PBEsol predicts that orthorhombic TiCoGe2 in Pmn21, #31 has a V/N of 14 Å^3/atom.